Simulation summary

| Compound | Space group | Case | Functional | Remark | Result |
|---|---|---|---|---|---|
| MgO | Fm-3m | interstitial Ti, with the pure elements as reservoirs | HSE06 | a lower state may be missing; the guest may have taken a host atom's site; a hybrid suits this metal reservoir poorly; not checked against measurements | E_f(q = +4, EF = E_VBM) -4.97 eV |
| 4H-SiC | P63mc | Bi on C's site, on the 2b site with 4 Si neighbours at a mean 1.88 Å, in the growth that favours it most, with chemical potentials relative to the elements of 0 eV for Bi and -0.59 eV for C | r2SCAN with HSE06 band edges | not converged with the cell's size; not checked against measurements | E_f(q = +2, EF = E_VBM) 6.39 eV; E_f(q = +1, EF = E_VBM) 6.74 eV; E_f(q = 0, EF = E_VBM) 9.64 eV; E_f(q = -1, EF = E_VBM) 13.02 eV; formation energy with the Fermi level at midgap 8.31 eV |
| monoclinic ZrO2 | - | interstitial Si atom, in the growth that favours it most, with chemical potentials relative to the elements of -0.02 eV for Si | r2SCAN with HSE06 band edges | a lower state may be missing; an unsure finite-size correction; not checked against measurements | E_f(q = +4, EF = E_VBM) -10.68 eV; formation energy with the Fermi level at midgap -0.27 eV |
| rutile GeO2 | P42/mnm | Sb on Ge's site, in the growth that favours it most, with chemical potentials relative to the elements of -0.57 eV for Sb and -1.53 eV for Ge | r2SCAN with HSE06 band edges + a hydrogenic model with r2SCAN's band mass | not checked against measurements | E_f(q = 0, EF = E_VBM) 1.78 eV |
| wurtzite AlN | - | Pt replacing Al, in the growth that favours it most, with chemical potentials relative to the elements of -0.25 eV for Pt and -2.23 eV for Al | r2SCAN with HSE06 band edges | not checked against measurements | E_f(q = +2, EF = E_VBM) 3.19 eV; E_f(q = +1, EF = E_VBM) 4.04 eV; E_f(q = 0, EF = E_VBM) 5.85 eV; E_f(q = -1, EF = E_VBM) 8.87 eV; E_f(q = -2, EF = E_VBM) 12.59 eV; formation energy with the Fermi level at midgap 5.85 eV |
| CaF2 | Fm-3m | Li on Ca's site, in the growth that favours it most, with chemical potentials relative to the elements of -5.26 eV for Li and -10.54 eV for Ca | r2SCAN with HSE06 band edges | the defect may not keep this charge in a larger cell; not checked against measurements | E_f(q = +2, EF = E_VBM) 2.51 eV |
| B-Ta2O5 | C2/c | interstitial N atom, in the growth that favours it most, with chemical potentials relative to the elements of -1.03 eV for N | r2SCAN with HSE06 band edges | a lower state may be missing; not checked against measurements | E_f(q = +3, EF = E_VBM) -1.33 eV; E_f(q = +2, EF = E_VBM) 1.06 eV; E_f(q = 0, EF = E_VBM) 5.33 eV; E_f(q = -1, EF = E_VBM) 8.25 eV; E_f(q = -3, EF = E_VBM) 15.41 eV |
| monoclinic As2Se3 | P21/c | Mo on As's site, on the 4e site with 3 Se neighbours at a mean 2.43 Å, in the growth that favours it most, with chemical potentials relative to the elements of -1.8 eV for Mo and 0 eV for As | r2SCAN+rVV10 with HSE06 band edges | a lower state may be missing; not checked against measurements | E_f(q = +2, EF = E_VBM) 1.82 eV; E_f(q = +1, EF = E_VBM) 2.01 eV; E_f(q = 0, EF = E_VBM) 2.63 eV; E_f(q = -1, EF = E_VBM) 4.18 eV; E_f(q = -2, EF = E_VBM) 6.13 eV; E_f(q = -3, EF = E_VBM) 8.43 eV |